- Cu (space group Fm-3m, cubic), Sb randomly substituted for Cu, c = 2.9/100 per lattice site: PBEsol shortest Sb–Sb distance 2.97 angstrom, closest Sb···Cu contact 2.51 angstrom, shortest Cu–Cu distance 2.40 angstrom